DFT results

crystal & space group & theory & result \\
\hline
orthorhombic Ti$_{4}$Ta$_{2}$Ge$_{5}$ & No. 72 & r²SCAN & Im ε$_{inter}$ at ħω = 0.5 eV 64; Im ε$_{inter}$ at ħω = 0.75 eV 47; Im ε$_{inter}$ at ħω = 1 eV 35; Im ε$_{inter}$ at ħω = 1.25 eV 28; Im ε$_{inter}$ at ħω = 1.5 eV 24; Im ε$_{inter}$ at ħω = 2 eV 23 \\
rhombohedral Y$_{8}$GeSe$_{3}$S$_{3}$ & No. 166 & r²SCAN & Im ε$_{inter}$ at ħω = 0.5 eV 67; Im ε$_{inter}$ at ħω = 0.75 eV 27; Im ε$_{inter}$ at ħω = 1 eV 19; Im ε$_{inter}$ at ħω = 1.25 eV 13; Im ε$_{inter}$ at ħω = 1.5 eV 12; Im ε$_{inter}$ at ħω = 2 eV 6.1 \\
tetragonal Mg$_{5}$CuAu$_{4}$ & No. 123 & r²SCAN & Im ε$_{inter}$ at ħω = 0.5 eV 34; Im ε$_{inter}$ at ħω = 0.75 eV 20; Im ε$_{inter}$ at ħω = 1 eV 21; Im ε$_{inter}$ at ħω = 1.25 eV 27; Im ε$_{inter}$ at ħω = 1.5 eV 32; Im ε$_{inter}$ at ħω = 2 eV 12 \\
TaNb2O6 & P42/mnm & r²SCAN & Im ε$_{inter}$ at ħω = 3 eV 0.41; Im ε$_{inter}$ at ħω = 5 eV 5.1 \\
LaNi8P2 & C2/m & r²SCAN & Im ε$_{inter}$ at ħω = 3 eV 11; Im ε$_{inter}$ at ħω = 5 eV 6.3 \\
orthorhombic Ba$_{2}$PdSn$_{3}$ & No. 69 & r²SCAN & Im ε$_{inter}$ at ħω = 3 eV 11; Im ε$_{inter}$ at ħω = 5 eV 5.6 \\
hexagonal Ta$_{2}$Co$_{3}$Ga & No. 194 & r²SCAN & Im ε$_{inter}$ at ħω = 0.5 eV 80; Im ε$_{inter}$ at ħω = 0.75 eV 52; Im ε$_{inter}$ at ħω = 1 eV 35; Im ε$_{inter}$ at ħω = 1.25 eV 42; Im ε$_{inter}$ at ħω = 1.5 eV 34; Im ε$_{inter}$ at ħω = 2 eV 23 \\
BaAcAg4 & P6/mmm & r²SCAN & Im ε$_{inter}$ at ħω = 0.5 eV 43; Im ε$_{inter}$ at ħω = 0.75 eV 35; Im ε$_{inter}$ at ħω = 1 eV 32; Im ε$_{inter}$ at ħω = 1.25 eV 22; Im ε$_{inter}$ at ħω = 1.5 eV 22; Im ε$_{inter}$ at ħω = 2 eV 11 \\